Simulation summary

At the GW (G0W0 from HSE06) level, Ag3KSe4Zr [P-43m, no. 215] shows a calculated band-gap energy of 2.49 eV. According to DD-RSH-CAM, ordered In0.5Al0.5S [C2/c, no. 15] has a calculated band-gap energy of 1.23 eV. According to r²SCAN-L, C6Ta5V [P-3m1, no. 164] has a calculated band-gap energy of 0.00 eV. At the PBEsol level, LuNaTe2 [R-3m, no. 166] shows a calculated band-gap energy of 1.04 eV. According to r²SCAN+D3(BJ)-ATM, KNa2OPS3 [Cm, no. 8] (biaxially strained by +1.5% in the (001) plane) has a calculated band-gap energy of 3.61 eV. At the PBEsol level, TiW [I4/mmm, no. 139] shows a calculated band-gap energy of 0.00 eV. According to HSE06, CdGaAlSSe3 [P1] (-2% biaxial strain in the (001) plane) has a calculated band-gap energy of 3.01 eV. At the HSE06 level, Cu2Na2SnTe4 [C2/m, no. 12] shows a calculated band-gap energy of 0.00 eV.